DFT results

Formula & Symmetry & Case & Theory & Remark & Result \\
\hline
alpha-Al$_2$O$_3$ & - & Ta$_{\mathrm{i}}$ center, ground-state structure at each charge state q & hybrid DFT (HSE06) & the same atoms are lower as another defect; a doubtful state; the supercell may bias an open shell's anisotropy; not checked against measurements & lowest of the three principal elastic dipole components, charge +4, Fermi level pinned to the VBM (positive = lattice dilation) 26.4 eV; intermediate principal value of the elastic dipole tensor (positive = expansive) for charge state +4, Fermi level at the VBM 26.4 eV; largest principal value of the elastic dipole tensor in charge state +4 with the Fermi level at the VBM (positive for lattice expansion) 67.5 eV \\
a shorted capacitor of tetragonal (P4mm) BaTiO3 (001) on SrO-ended SrRuO3(001) and under SrO-ended SrVO3(001) & - & 17 cation planes thick, ending in TiO2, cubic perovskite SrRuO3 and cubic perovskite SrVO3 strained to fit the film, abrupt single-domain model, polarized away from the top interface, reached by spontaneous reversal from the opposite polarity & PBEsol on r²SCAN+rVV10 geometries & the same calculation in HSE06 missed its lab check; sensitive to spin; a band edge is near the Fermi level in r2SCAN+rVV10, so carriers may spill into the film & Φ$_n$ (P pointing away from the interface) 0.38 eV; Φ$_n$ (P pointing toward the interface) 0.02 eV; hole Schottky barrier height with polarization pointing away from the interface 1.44 eV; Φ$_p$ (P pointing toward the interface) 1.79 eV \\
α-quartz SiO2 & P3221 & Mg on Si's site next to P on Si's site, in its lowest form at each charge & hybrid DFT (HSE06) & not checked against measurements & V$_{rel}$ (q = -1, E$_F$ = VBM) 9.8 Å³; relaxation volume in charge state -1 with the Fermi level at the conduction band minimum -7.0 Å³; rate of change of the formation energy with equibiaxial tensile strain in (001), charge -1, Fermi level at the top of the valence band -50 meV/%; strain derivative of the defect formation energy for uniaxial stress along [100] (tensile strain positive), charge state -1, E$_F$ at the VBM, minimum over defect orientations -54 meV/%; strain coefficient of the formation energy (tension positive) for uniaxial loading along [100] with free lateral relaxation, most positive over orientations, charge -1, Fermi level at E$_V$ 25 meV/% \\
AlH$_3$Cl adsorbed on the (10$\bar{1}$1) facet of Ni$_2$Al$_3$ with Al as the terminating layer & - & - & r²SCAN+rVV10//rev-vdW-DF2 & the same calculation in rev-vdW-DF2 missed its lab check & formation energy (reference species: Al(s), HCl(g), H$_2$(g)) -3.19 eV \\
hydroxylated monoclinic HfO2(-111), with 2.3 terminal OH and 2.3 bridging OH per nm² & - & band of the antisymmetric deformation of CH3 bonded to Al and Hf (the lower in wavenumber of 2 such; one mode per cell) at the reacting site after the step O-H* + AlMe3 → O-AlMe2* + CH4, 1.3 nm² cell & rev-vdW-DF2 & not checked against measurements; the product may have lower forms & per-cell infrared absorption intensity for light polarized normal to the surface 0.0 km/mol \\
rutile SnO2 & P42/mnm & N on O's site next to N on O's site, charge +1, spin 1/2, about C1 symmetry, nucleus: Sn with 4 O at 1.96 to 2.08 Å and 2 N at 2.09 to 2.14 Å, 2.09 Å from the atom with the most spin & PBEsol on HSE06 geometries & this charge is never the stable one; the isotropic part lacks core polarization & a$_{iso}$(¹¹⁹Sn) 233 MHz; axial component b of the tin-119 hyperfine tensor (A∥ = A$_{iso}$ + 2b) -16.5 MHz \\
(2×1) Si(100) with one hydrogen atom chemisorbed on each atom of the surface dimers & - & etch step (*Si)2SiI2 + HI(g) → (*Si)SiI3 + *SiH (HI breaking the Si-Si back bond; once the site has reacted with 1 HI), 1.18 nm² slab model & r²SCAN+rVV10 & - & length of the new silicon–iodine bond in the reaction product 2.48 Å; length of the new silicon–hydrogen bond in the reaction product 1.49 Å \\
splitting of the silicon model compound Si(SiH$_3$)F$_2$-SiH$_3$ at the Si-Si bond by the OH⁻ anion in water & - & 4 added explicit waters, c(etchant) = 1 mol/L, associative path instead of the lowest path located & PBE0-D3(BJ)/SMD//B3LYP-D4 & this method missed its lab check & Gibbs energy of activation at 25 °C taken as the largest increase from the reactants or any preceding minimum 39.9 kJ/mol \\
amorphous In-Ga-Zn oxide (In:Ga:Zn = 1:1:4) & - & O atom (bonded to 1 Ga and 2 Zn; 3.61 Å from the defect) at interstitial H (charge +1; as a hydroxyl; nearest metals Zn at 2.4 Å, In at 2.5 Å, Zn at 2.5 Å, In at 2.6 Å and Zn at 2.7 Å) & DFT (r2SCAN) & not checked against measurements; a learned potential made the glass; includes a lasting rearrangement of the glass; without the cell's charged background, about 0.2 eV higher per unit of positive charge; with the core hole its sign may differ & O 1s binding energy shift without final-state effects, relative to the O average in the defect-free film -0.60 eV; O 1s binding energy shift without final-state effects, relative to the same atom in the absence of the defect 0.07 eV \\
bare a-InGaZnO$_4$ & - & etch step *GaF + HF(g) → *GaF-F + H (on 1 O), where F is shared with In (HF splitting its H-F bond; once the site has reacted with 1 HF), at a site with one Ga that starts bonded to O at 1.87, O at 1.89, O at 1.90, O at 1.94 and F at 2.20 Å, 1.16 nm² cell & r²SCAN+rVV10 & one patch of a glass that a learned potential made; the reference surface relaxed to a lower form; the saddle covers only a later part of the step; so low a frequency is only rough & lower bound for the imaginary wavenumber at the transition state 55 cm-1 \\
the product complex of the gas-phase ligand exchange VOCl3 + Al(C2H5)3 → VO(C2H5)Cl2 + Al(C2H5)2Cl & - & singlet & ωB97X-D3(BJ) & - & ΔS(298 K, 1 bar) relative to separated reactants -172.2 J/(mol K); r_O–Al (extra reactant–reactant bond) 1.99 Å; Mayer bond order for the additional inter-reactant O-Al bond 0.41; sum of Hirshfeld charges on the atoms of the first reactant -0.15 e \\
H-adsorbed β-Si$_3$N$_4$(0001) (rearranged, initially bare, 18.7 atoms/nm²) & - & removal of one surface atom as NH3(g), A = 1.50 nm² per surface cell & rev-vdW-DF2//r²SCAN+rVV10 & not checked against measurements; a rebuilt layer, which a real surface needn't reach; an upper bound & lowest removal energy found among the sites, with any ligands supplied by the surface 1.51 eV \\
Si vacancy near the interface of SiO$_2$ on the (11$\bar{2}$0) face of 4H-SiC & - & 6.8 Å inside the 4H-SiC as measured from interface 1, site with 4 bonds to C & TASK & one site in one model; the defect moves or rebonds away from this site; the same calculation in HSE06 missed its lab check & Fermi level above the 4H-SiC VBM at which charge states +2 and +1 have equal formation energy 0.96 eV; Fermi level above the 4H-SiC VBM at which charge states +1 and 0 have equal formation energy 1.97 eV; Fermi level above the 4H-SiC VBM at which charge states 0 and -1 have equal formation energy 0.83 eV \\
an O vacancy with added H near the interface of amorphous HfO2 on amorphous Al2O3 & - & 5.0 Å into the amorphous Al2O3 from interface 1 & DFT (r2SCAN) & one site in one model; not checked against measurements & E$_b$ (positive if bound) vs. interstitial H 4.6 Å into amorphous Al$_2$O$_3$, E$_F$ at the conduction band minimum of amorphous HfO$_2$ -0.01 eV \\
AlRh & Pm$\bar{3}$m & yttrium impurity atoms dissolved, rich limits from the elemental reference phases or the onset of spontaneous vacancy formation, neglecting secondary compound phases & RPBE on r²SCAN geometries & the same calculation in r2SCAN missed its lab check; may not be converged with the cell's size; this route is in doubt & activation energy for Rh-vacancy-mediated diffusion at equilibrium under Rh-rich conditions, referenced to the most stable site 8.50 eV; equilibrium activation energy for diffusion by the Rh vacancy mechanism, relative to its most stable site (Al-rich limit) 3.74 eV \\
HfC & Fm-3m & Sn migration by the vacancy mechanism, on Hf's site, paired with a vacancy of Hf & PBEsol on r²SCAN geometries & not checked against measurements; a lower resting form isn't counted; a lower path may be missing; activation energies built on it missed their lab check & activation energy for migration in three dimensions 5.69 eV; energy of the highest solute–vacancy exchange transition state above the lowest-energy solute–vacancy pair 2.08 eV \\
a-In–Ga–Zn–O with cation ratio In:Ga:Zn = 10:1:1 & - & In atom (bonded to 6 O; 2.40 Å from the defect) at interstitial H (charge -1; as a hydroxyl; nearest metals In at 2.4 Å, In at 2.7 Å, In at 2.8 Å, Ga at 2.9 Å and In at 3.4 Å) & LAK on r²SCAN geometries & such values missed their lab check, which had only other elements; a learned potential made the glass; the structure isn't a minimum in HSE06; it may ionize in a larger cell; metals trap two of the electrons, and in HSE06 such forms are almost never as stable as charge +1; includes a lasting rearrangement of the glass & ¹¹⁵In C_Q 164 MHz \\
C & Fd$\bar{3}$m & Li$_{\mathrm{C}}$ center, total magnetic moment 2 μB for q = -1 and 1 μB for q = -2 & hybrid DFT (HSE06) & such values missed their lab check & photoluminescence linewidth at 0 K for recombination of a valence-band hole with the defect in charge state -2 0.24 eV \\
CH$_2$NCH/IrSi(011) (b < a < c setting, Si-terminated) with 7.6 Si/nm² preadsorbed & - & lateral cell area: 1.57 nm² & optB88-vdW//rev-vdW-DF2 & the same calculation in rev-vdW-DF2 missed its lab check on clean surfaces & formation energy relative to CH$_4$(g), NH$_3$(g) and H$_2$(g) 1.39 eV; adsorption energy penalty vs. the clean surface (positive = weaker binding) -1.14 eV \\
SiHF$_2$* → SiF$_2$* + H* on Si/Ti-terminated Ti$_5$Si$_3$(0001) & - & - & optB88-vdW//rev-vdW-DF2 & the same calculation in rev-vdW-DF2 missed its lab check; the program warned about an electronic state & energy barrier for the surface reaction from the adsorbed initial state 0.34 eV \\
Cu diffusion along the Σ3 (111)[1-10] symmetric tilt grain boundary in fcc Rh & - & - & DFT (r2SCAN) & this method missed its lab check & solute segregation energy from the preferred site in bulk rhodium (negative for binding) -0.10 eV \\
clean W(110) & - & surface W atom (bonded to H and 10 W, and to C of the adsorbate; level with the adsorbate-free surface's top heavy atom; one of 2 alike) beside the adsorbed product of the step AlMe2(OiPr) → AlMe(OiPr)* + Me*, surface coverage 0.88 nm⁻² & PBEsol ΔSCF on r²SCAN+rVV10 geometries & its lab check passed, but had no case like this; the product may have lower forms & W 4f7/2 binding energy (referenced to the Fermi level, calibrated to one measured line) 31.25 eV; tungsten 4f7/2 core-electron binding energy shift (ΔCEBE) from the same level in the substrate -0.15 eV \\
interstitial H near the interface of SiO2 on relaxed Si0.5Ge0.5(001) & - & 1.0 Å into the amorphous SiO2 from interface 2, bonded to 1 Ge + 1 Si at charge +1, bonded to 1 Si at charge -1, Fermi level at the VBM of Si0.5Ge0.5, against H2 molecules & HISS & one site in one model; not checked against measurements & E$_f$ (q = +1) 0.75 eV; E$_f$ (q = 0) 1.52 eV; E$_f$ (q = -1) 2.39 eV \\
a-Ga-Zn-O (cation ratio Ga:Zn = 1:5) & - & H atom (neighbours Ga at 1.65 Å (which has 3 O), Zn at 1.71 Å (3 O); nearest O at 2.80 and 2.81 Å) at an O vacancy holding two H (charge 0; as two H on metals; the missing O was bonded to 1 Ga and 3 Zn; nearest metals Ga at 1.8 Å, Zn at 2.0 Å, Zn at 2.7 Å, Zn at 2.8 Å and Zn at 3.1 Å) & HSE06 on r²SCAN geometries & such values missed their lab check, which had only other elements; a learned potential made the glass & C_Q(²H) 0.066 MHz; η (EFG) 0.51 \\